First-principles data

Al3Sc (scandium trialuminide) (Pm-3m), B_i center, most stable site, B next to 4 Al and 2 Sc
functional: DFT (r2SCAN)
vibrational energy ħω of B in the fixed host (lowest of three modes): 77 meV
vibrational energy ħω of B in the fixed host (middle of three modes): 81 meV
vibrational energy ħω of B in the fixed host (highest of three modes): 81 meV

Ru (elemental ruthenium) (P6_3/mmc), B at a vacancy trap site, B next to 8 Ru
functional: DFT (r2SCAN)
vibrational energy ħω of B in the fixed host (lowest of three modes): 14 meV
vibrational energy ħω of B in the fixed host (middle of three modes): 34 meV
vibrational energy ħω of B in the fixed host (highest of three modes): 44 meV

NiAl (nickel monoaluminide) (Pm-3m), B hopping between interstitial positions, at the highest saddle for diffusion in three dimensions, B next to 4 Ni and 2 Al
functional: DFT (r2SCAN)
vibrational energy ħω of B in the fixed host (lower of two modes across the path): 72 meV
vibrational energy ħω of B in the fixed host (higher of two modes across the path): 109 meV

Al1 C1 Ti2 (P6_3/mmc), B bound to the C vacancy, B next to 6 Ti
functional: DFT (r2SCAN)
vibrational energy ħω of B in the fixed host (lowest of three modes): 71 meV
vibrational energy ħω of B in the fixed host (middle of three modes): 83 meV
vibrational energy ħω of B in the fixed host (highest of three modes): 83 meV